Simulation summary

When Sc3Pt4Zn (P4/mmm) is calculated with r²SCAN, the intensity reflection coefficient at 450 nm is 44 %, the intensity reflection coefficient at 550 nm is 43 %, the intensity reflection coefficient at 633 nm is 50 % and the intensity reflection coefficient at 650 nm is 50 %.

We ran r²SCAN on SnHgCa2 (#225) and found that its elastic constant C11 is 83.3 GPa, its elastic constant C12 is 18.0 GPa and its elastic constant C44 is 30.2 GPa.

When LiNa5O2Se (#123) is calculated with r²SCAN, the hole effective mass in the ab plane is 1.9 m₀ and the c-axis hole mass m_h,c is 4.8 m₀.

When Ag2RhLa8 (#12) is calculated with r²SCAN, the atomic volume is 30.9 Å³/atom.

When farringtonite-type cobalt phosphate (#14) is calculated with r2SCAN+U shifted to the HSE06 gap, the lowest photon energy with direct absorption coefficient α_dir ≥ 1 μm⁻¹ is 4.87 eV, the calculated optical absorption onset relative to E_g is 0.14 eV, the lowest photon energy with direct absorption coefficient α_dir ≥ 10 μm⁻¹ is 5.98 eV, the absorption coefficient at 589 nm from direct transitions is 0.00 per μm and the ideal solar cell efficiency for a 0.5 μm thick absorber with direct absorption only is 0.0 %.

We ran HSE06 on NbTiO4 (#12) and found that its largest magnitude of the magnetisation integrated over one Ti-centred atomic sphere is 0.64 Bohr magnetons.

We ran r2SCAN+rVV10 on BiAu2Ba2As (#187) and found that its average volume of barium atoms by Bader partitioning is 27.2 Å^3, its average volume of gold atoms by Bader partitioning is 29.7 Å^3, its average volume of bismuth atoms by Bader partitioning is 34.8 Å^3 and its average volume of arsenic atoms by Bader partitioning is 30.0 Å^3.

We ran r2SCAN+rVV10 on Ru2Te3Se (#6) (remark: metallic, and in good metals electrons carry most of the heat) and found that its B/G is 1.67, its speed of sound (longitudinal) is 3.40 km s⁻¹, its transverse acoustic velocity is 1.96 km s⁻¹, its v_m is 2.18 km s⁻¹, its Debye temperature is 228 K and its lower limit of lattice thermal conductivity is 0.50 W m-1 K-1.